First-principles data

rev-vdW-DF2 gives AlLaN4Sc2 (R3m, rhombohedral) (in the unit cell of YSc2AlN4) a calculated electronic band gap of 0.00 eV.